LuTaO4 (lutetium tantalate) [C2/m]; PBEsol; arithmetic mean of the Voigt and Reuss shear moduli 46.08 GPa; Young's modulus (Voigt–Reuss–Hill average) 126.4 GPa; νH 0.371; polycrystalline longitudinal elastic wave velocity vl 5.328 km/s; polycrystalline transverse sound velocity 2.409 km/s
TaCu2Al [P4/mmm]; PET-OMAD-S (machine-learned potential); arithmetic mean of the Voigt and Reuss shear moduli 62.36 GPa; Young's modulus (Voigt–Reuss–Hill average) 164.3 GPa; stiffness matrix element C11 202.1 GPa; stiffness matrix element C12 131.3 GPa; stiffness matrix element C13 126.7 GPa; stiffness matrix element C33 179.7 GPa
zircon-type YAsO4 [I41/amd]; r2SCAN; arithmetic mean of the Voigt and Reuss shear moduli 59.45 GPa; Young's modulus (Voigt–Reuss–Hill average) 156.4 GPa; stiffness matrix element C11 251.0 GPa; stiffness matrix element C12 43.55 GPa; stiffness matrix element C13 95.21 GPa; stiffness matrix element C33 327.6 GPa
Zn5S4Te [I-4]; PET-OMat-S+D3(BJ) (machine-learned potential); arithmetic mean of the Voigt and Reuss shear moduli 30.51 GPa; Young's modulus (Voigt–Reuss–Hill average) 79.71 GPa; stiffness matrix element C11 102.5 GPa; stiffness matrix element C12 47.16 GPa; stiffness matrix element C13 56.16 GPa; stiffness matrix element C33 93.21 GPa
Ba2Zn2SiAl [P-6m2]; PET-MAD-S 1.6 (machine-learned potential); arithmetic mean of the Voigt and Reuss shear moduli 19.65 GPa; Young's modulus (Voigt–Reuss–Hill average) 50.34 GPa; stiffness matrix element C11 66.24 GPa; stiffness matrix element C12 29.91 GPa; stiffness matrix element C13 25.33 GPa; stiffness matrix element C33 54.24 GPa
CsRbLi2Te2 [P4mm]; SevenNet-l3i5 (machine-learned potential); arithmetic mean of the Voigt and Reuss shear moduli 7.92 GPa; Young's modulus (Voigt–Reuss–Hill average) 19.97 GPa; stiffness matrix element C11 25.81 GPa; stiffness matrix element C12 9.49 GPa; stiffness matrix element C13 9.94 GPa; stiffness matrix element C33 17.44 GPa
AsSeCl [P21/m]; rVV10; arithmetic mean of the Voigt and Reuss shear moduli 13.68 GPa; Young's modulus (Voigt–Reuss–Hill average) 35.21 GPa; νH 0.287
InAlGa2O6 [Cm]; SevenNet-0 (machine-learned potential); arithmetic mean of the Voigt and Reuss shear moduli 57.26 GPa; Young's modulus (Voigt–Reuss–Hill average) 151.8 GPa; highest Gamma-point phonon wavenumber of the calculated cell 696.6 cm^-1; E_mix (ref. InAl3O6 and InGa3O6, both Cm) 5.894 meV per atom; νH 0.326; polycrystalline longitudinal elastic wave velocity vl 6.367 km/s
ScIn2AlN4 [P2/m]; PET-OMAD-S (machine-learned potential); arithmetic mean of the Voigt and Reuss shear moduli 107.6 GPa; Young's modulus (Voigt–Reuss–Hill average) 274.2 GPa; νH 0.274; polycrystalline longitudinal elastic wave velocity vl 7.214 km/s; polycrystalline transverse sound velocity 4.026 km/s; θD from elastic constants 596.8 K
TaNiAs [P63/mmc]; PET-OMat-S (machine-learned potential); arithmetic mean of the Voigt and Reuss shear moduli 51.80 GPa; Young's modulus (Voigt–Reuss–Hill average) 142.2 GPa; stiffness matrix element C11 282.3 GPa; stiffness matrix element C12 179.2 GPa; stiffness matrix element C13 159.7 GPa; stiffness matrix element C33 181.8 GPa
ScCuCoGa [F-43m]; SevenNet-0 (machine-learned potential); arithmetic mean of the Voigt and Reuss shear moduli 12.09 GPa; Young's modulus (Voigt–Reuss–Hill average) 35.09 GPa; stiffness matrix element C11 123.8 GPa; stiffness matrix element C12 118.2 GPa; stiffness matrix element C44 28.24 GPa; νH 0.451
Hf2Ta3MoC6 [P-3m1]; SevenNet-l3i5 (machine-learned potential); arithmetic mean of the Voigt and Reuss shear moduli 152.8 GPa; Young's modulus (Voigt–Reuss–Hill average) 394.3 GPa; stiffness matrix element C11 497.8 GPa; stiffness matrix element C12 196.9 GPa; stiffness matrix element C13 237.4 GPa; stiffness matrix element C33 482.4 GPa